formula, case, theory, remark, E_b = [n E_adatom/slab − E_cluster/slab − (n − 1) E_slab]/n [eV], detachment energy of one atom to an isolated adatom [eV], mean adsorption energy per atom relative to free atoms (positive = exothermic) [eV]
adsorbed Sn_3 cluster on the clean (001) surface of C54-type TiSi2, "lowest form found, unreacted with the surface", r2SCAN+rVV10, "this method missed its lab check; rests on an intact structure that is metastable against reacting with the surface; the thin slab distorts; the surface is metastable, as it has a lower form", -0.15, -0.28, 3.96